Calculated properties

TASK run on regular O atom (as a self-trapping site) near the interface of amorphous Al2O3 on amorphous InGa3Zn2O8, site with 1 Ga and 2 In neighbors in amorphous InGa3Zn2O8, 5.8 Å away from interface 1 (remark: one site in one model; shallow levels aren't counted) finished: stable charge across the gap of amorphous InGa3Zn2O8 = 0.00 e